Simulation summary

Within r²SCAN+rVV10, SnInGaOx glass (Sn:In:Ga = 47:40:13) (remark: a learned potential made the glass) is found to have an electronic dielectric constant of 4.31 and a static dielectric constant of 16.5. Within r²SCAN+rVV10, hafnium aluminum oxynitride glass (Hf0.64Al0.36O1.301N0.346) (remark: a learned potential made the glass) is found to have an electronic dielectric constant of 4.47 and a static dielectric constant of 18.5. Within r²SCAN+rVV10, amorphous Ge24Sb15Se40Te21 (remark: a learned potential made the glass) is found to have an electronic dielectric constant of 11.0 and a static dielectric constant of 21.0. ZnSnOx glass (Zn:Sn = 54:46) was studied in r²SCAN+rVV10 (remark: a learned potential made the glass), where its electronic dielectric constant equals 4.31 and its static dielectric constant equals 15.4. Ti0.61Ta0.28Nb0.06Ba0.05O2.12 glass was studied in r²SCAN+rVV10 (remark: a learned potential made the glass), where its electronic dielectric constant equals 4.90 and its static dielectric constant equals 24.7. amorphous Hf60Al20Zr14Si6 oxide was studied in r²SCAN+rVV10 (remark: a learned potential made the glass), where its electronic dielectric constant equals 4.04 and its static dielectric constant equals 17.2. Within r²SCAN+rVV10, Sn0.71W0.16Mg0.13O2.03 glass (remark: a learned potential made the glass) is found to have an electronic dielectric constant of 4.06 and a static dielectric constant of 14.2. Within r²SCAN+rVV10, Se0.31Te0.28Ge0.22As0.19 glass (remark: a learned potential made the glass) is found to have an electronic dielectric constant of 10.5 and a static dielectric constant of 15.1.